Computed values

| crystal | symmetry | system | theory | remark | result |
|---|---|---|---|---|---|
| originally adsorbate-free amorphous InGaZnO$_{4}$ following an uptake of 12.0 HBr per nm² | - | 1.16 nm^2 surface supercell | r2SCAN+rVV10 | a rebuilt layer, which a real surface needn't reach; one patch of a glass that a learned potential made | mean net Bader charge before modification, lifted surface In atoms bonded to 3 added Br atoms 1.84 e; final mean Bader charge on lifted surface In with 3 bonds to added Br 1.67 e; avg. In–O backbond length, pre-modification (only bonds left intact, raised surface In with 3 added Br attached) 2.291 Å; average length of the intact In–O back bonds after surface modification (lifted surface In bonded to 3 added Br) 2.258 Å |
| sphalerite-structure GaN:(Mg,Sn) with 8.33 at.% Mg and 8.33 at.% Sn relative to all cations | - | cell and ions relaxed to zero stress, single Ga$_{40}$Mg$_{4}$Sn$_{4}$N$_{48}$ SQS cell | HSE06 on r2SCAN+rVV10 geometries | not checked against measurements | VBM position with the wurtzite VBM as zero, anion-aligned 0.04 eV; CBM offset from the wurtzite phase with alignment at the anions -0.07 eV |
| a-In–Ga–Zn–O with cation ratio In:Ga:Zn = 1:2:1 | - | O atom (bonded to 1 In, 1 Ga and 1 Zn at 1.84 to 2.14 Å), quenched sample no. 7, free of defects | LAK on r2SCAN geometries | such values missed their lab check; a learned potential made the glass | ¹⁷O quadrupolar coupling constant C_Q 4.31 MHz |
| β-phase Si$_{3}$N$_{4}$(0001) with surface densities of 6.0 nm⁻² for fluorine and 6.0 nm⁻² for NH | - | ligand transfer F* + SiCl2(CH3)2 → Cl* + SiFCl(CH3)2, which hands Cl to a top Si atom (originally bonded to 3 N and 1 F), 1.50 nm^2 surface supercell | RPBE//r2SCAN+rVV10 | not checked against measurements | binding energy of the reactant on the surface before reaction (negative if bound) 0.24 eV; overall reaction energy, separated reactants to separated products 0.29 eV; reaction energy with products still adsorbed, relative to the separated reactants 0.60 eV; reaction energy of the product desorption step -0.31 eV |
| wurtzite AlN | P63mc | Sc on Al's site next to Sc on Al's site, charge 0, atom: N with 4 Al at 1.91 to 1.94 Å and 1 Sc at 2.88 Å, 2.9 Å from the defect | PBEsol ΔSCF on r2SCAN geometries | such values missed their lab check | N 1s core-electron binding energy shift (ΔCEBE) relative to the pristine lattice 0.27 eV |
| titanium(IV) carbide | Fm$\bar{3}$m | Be in solid solution, element-rich limits at μ$_{i}$ = μ$_{i}$(pure element) or where a vacancy formation energy reaches zero, other compounds neglected | r2SCAN meta-GGA | this method missed its lab check | equilibrium activation energy for diffusion by the C vacancy mechanism, relative to its most stable site (Ti-rich limit) 1.97 eV; equilibrium E$_{a}$ for C-vacancy-assisted diffusion from the ground-state site, C-rich 3.48 eV |
| gas-phase electron-impact dissociative ionization e + Ni(CO)$_{3}$(OH$_{2}$) → Ni(CO)$_{3}$⁺ + H$_{2}$O + 2e | - | - | CCSD(T)//ωB97X-D3(BJ) | not checked against measurements; some of this molecule's thresholds have a large triples correction | thermodynamic threshold energy at 0 K 8.53 eV |
| bare (0001)-oriented Ru | - | band of the C-H stretch of CH3 bonded to Ru and Si (the higher in wavenumber of 2 such; 2 modes per cell) at the reacting site after the step SiHMe3 → SiMe3* + H*, supercell cross-section 1.0 nm² | DFT (PBEsol) | such values missed their lab check in r2SCAN+rVV10; the product may have lower forms | harmonic vibrational frequency (intensity-weighted average) 2964 cm^-1 |